First-principles data

[PBE0+SOC] trigonal Mg₂SeTe in P3m1, no. 156: computed smallest direct gap = 3.022 eV
[GLLB-SC] tetragonal Ba₂MgS₂I₂ in I4/mmm, no. 139: hole mass (harmonic mean over directions) = 0.950 m_e
[AM05] tetragonal YSc₃Cu₄ in P4/mmm, no. 123: density of states within about 0.2 eV of the Fermi level = 0.655 states/eV per atom
[MACE-MPA-0 (machine-learned potential)] SnSi2O6 in Ima2 (remark: doubtful: the cell and its end members may not have kept one structure): energy of mixing from SiO2 and SnO2 in the Ibam structure = 32.92 meV/atom
[r²SCAN] rhombohedral Cd₂In₃AlO₈ in R3̄m, no. 166: lowest optical phonon at the zone centre (negative if imaginary) = 91.13 cm⁻¹, mean lattice thermal conductivity at 300 K = 13.06 W/(m K), lattice thermal conductivity across the c axis at 300 K = 13.56 W/(m K), lattice thermal conductivity along the c axis at 300 K = 12.05 W/(m K), mean lattice thermal conductivity at 300 K with a single isotope of each element = 13.18 W/(m K)
[DFT-LDA] rhombohedral CoRhF₆ in R3̄, no. 148: density of states within about 0.2 eV of the Fermi level = 0.745 states/eV per atom, spin polarisation near the Fermi level = -87.06 %, largest spin moment on one atom = 2.801 μB
[vdW-DF2] MgCdPbZnSe4 in I-4, +2% uniaxial strain along [110], other dimensions held: computed band gap = 1.03 eV
[PET-OMat-S (machine-learned potential)] cubic WFeCoSi in F4̄3m, no. 216: volume = 12.3 Å³/atom